Calculated properties

[r2SCAN+rVV10] melt-quenched amorphous GeSbTeSe (atomic ratio Ge:Sb:Te:Se = 10:20:48:22) (remark: a learned potential made the glass): mass density = 5.386 g cm⁻³, modulus of elasticity = 19.3 GPa, average coordination number = 2.54, mean bond distance = 2.707 Å, formation energy = -0.0373 eV per atom
[r2SCAN] melt-quenched amorphous Al30.4Hf5.4Y3.1O61.1 (remark: a learned potential made the glass): static dielectric constant = 11.3